First-principles data

## CCHCHCHCO(a) → CHCHCHC(a) + CO(a) on the rhodium (100) surface
optB88-vdW//rev-vdW-DF2 results
remark: not checked against measurements
reaction energy (each species adsorbed separately): -0.71 eV

## CFO(ads) → CF(ads) + O(ads) on the Ir(100) surface
optB88-vdW//rev-vdW-DF2 results
remark: not checked against measurements
reaction energy (each species adsorbed separately): 0.03 eV

## CH$_2$C(O)CHC(O)O(ads) → CHC(O)CHC(O)O(ads) + H(ads) on the Pt(111) surface
rev-vdW-DF2 results
remark: not checked against measurements
reaction energy (each species adsorbed separately): 0.31 eV

## Si(100)-(2×1), with one F on each dimer atom, etch step (*Si)2(*SiF)SiF + F2(g) → (*Si)2SiF2 + *SiF2 (F2 breaking the Si-Si dimer bond; doped with As; As in place of a subsurface Si, two bonds from the site), 1.18 nm² cell
RPBE//r²SCAN+rVV10 results
remark: not checked against measurements; a state is metallic, and so sensitive to the k-mesh; for very heavy doping, and the dopant's effect is uncertain by about 0.1 eV
reaction energy (from the separated reactants to the product): -7.14 eV

## reaction N2H4* → 2 NH2* on Ru(0001) precovered with 1.9 (MeCp) per nm², 1.59 nm² surface supercell
RPBE//rev-vdW-DF2 results
remark: not checked against measurements
reaction energy (each species adsorbed separately): -1.60 eV